Simulation summary

Calculations on NbNiRhZn (I-4m2, tetragonal) with r²SCAN yield an average partial charge on niobium by Bader partitioning of 1.27 e, an average partial charge on nickel by Bader partitioning of -0.39 e, an average partial charge on rhodium by Bader partitioning of -0.94 e and an average partial charge on zinc by Bader partitioning of 0.06 e. With r²SCAN+rVV10, we obtain for BaAcGaS4 (P21/m, monoclinic) an average partial charge on barium by Bader partitioning of 1.54 e, an average partial charge on gallium by Bader partitioning of 1.25 e, an average partial charge on actinium by Bader partitioning of 2.09 e and an average partial charge on sulfur by Bader partitioning of -1.22 e. With r²SCAN+rVV10, we obtain for α-tetraphosphorus heptasulfide an average partial charge on phosphorus by Bader partitioning of 1.16 e and an average partial charge on sulfur by Bader partitioning of -0.66 e. Calculations on SmNi9In2 (P4/mbm, tetragonal) with r²SCAN yield an average partial charge on samarium by Bader partitioning of 1.57 e, an average partial charge on nickel by Bader partitioning of -0.26 e and an average partial charge on indium by Bader partitioning of 0.40 e. With r²SCAN+rVV10, we obtain for CsAcGeS4 (P21/m) an average partial charge on cesium by Bader partitioning of 0.84 e, an average partial charge on actinium by Bader partitioning of 2.11 e, an average partial charge on germanium by Bader partitioning of 1.39 e and an average partial charge on sulfur by Bader partitioning of -1.08 e. Calculations on MgNbIrZn (F-43m, cubic) with r²SCAN yield an average partial charge on magnesium by Bader partitioning of 1.61 e, an average partial charge on niobium by Bader partitioning of 1.09 e, an average partial charge on iridium by Bader partitioning of -2.35 e and an average partial charge on zinc by Bader partitioning of -0.35 e. With r²SCAN+U, we obtain for Mn(VO)2(PO4)2·4H2O (I4/m, tetragonal) an average partial charge on manganese by Bader partitioning of 1.66 e, an average partial charge on vanadium by Bader partitioning of 2.17 e, an average partial charge on hydrogen by Bader partitioning of 0.64 e, an average partial charge on phosphorus by Bader partitioning of 3.89 e and an average partial charge on oxygen by Bader partitioning of -1.35 e. Calculations on Na3BiO(OH)4·2H2O (P-1, triclinic) with r²SCAN+rVV10 yield an average partial charge on sodium by Bader partitioning of 0.87 e, an average partial charge on bismuth by Bader partitioning of 1.85 e, an average partial charge on oxygen by Bader partitioning of -1.31 e and an average partial charge on hydrogen by Bader partitioning of 0.59 e. Calculations on NaTiF4 (Pbcn, orthorhombic) with r²SCAN+U yield an average partial charge on sodium by Bader partitioning of 0.91 e, an average partial charge on titanium by Bader partitioning of 2.21 e and an average partial charge on fluorine by Bader partitioning of -0.78 e. With r²SCAN+rVV10, we obtain for Au2SeBr6 (C2/c, monoclinic) an average partial charge on gold by Bader partitioning of 0.22 e, an average partial charge on selenium by Bader partitioning of 0.86 e and an average partial charge on bromine by Bader partitioning of -0.22 e. With r²SCAN+rVV10, we obtain for CsPdCl3 (Ibam) an average partial charge on cesium by Bader partitioning of 0.87 e, an average partial charge on palladium by Bader partitioning of 0.67 e and an average partial charge on chlorine by Bader partitioning of -0.52 e. Calculations on RbYMnWO6 (P21, monoclinic) with r²SCAN+U yield an average partial charge on rubidium by Bader partitioning of 0.87 e, an average partial charge on yttrium by Bader partitioning of 2.25 e, an average partial charge on manganese by Bader partitioning of 1.52 e, an average partial charge on tungsten by Bader partitioning of 3.15 e and an average partial charge on oxygen by Bader partitioning of -1.30 e. Calculations on V2WS6 (C2/m, monoclinic) with r²SCAN+rVV10 yield an average partial charge on vanadium by Bader partitioning of 1.55 e, an average partial charge on tungsten by Bader partitioning of 1.54 e and an average partial charge on sulfur by Bader partitioning of -0.77 e. Calculations on Ba3Ag3Al8 (Immm, orthorhombic) with r²SCAN yield an average partial charge on barium by Bader partitioning of 1.15 e, an average partial charge on silver by Bader partitioning of -1.59 e and an average partial charge on aluminum by Bader partitioning of 0.16 e. Calculations on CaMg3 (P63/mmc, hexagonal) with r²SCAN yield an average partial charge on calcium by Bader partitioning of 1.22 e and an average partial charge on magnesium by Bader partitioning of -0.41 e. Calculations on Li2BaTiSe4 (I-42m, tetragonal) with r²SCAN+rVV10 yield an average partial charge on lithium by Bader partitioning of 0.89 e, an average partial charge on barium by Bader partitioning of 1.47 e, an average partial charge on titanium by Bader partitioning of 1.71 e and an average partial charge on selenium by Bader partitioning of -1.24 e.